At the rev-vdW-DF2 level, an ordered monolayer of C6H6O (R-OH → RO* + ½ H2, R = phenyl) on bare Ni(111) (remark: not checked against measurements; a small difference, which magnifies errors; at one density or more, a ring has leant over, and binds through its carbons) shows a reaction energy per added molecule (on going from 3.21 to 3.85 per nm², negative if favourable) of -3.0 eV and a reaction energy per added molecule (on going from 3.85 to 4.81 per nm², negative if favourable) of 0.7 eV.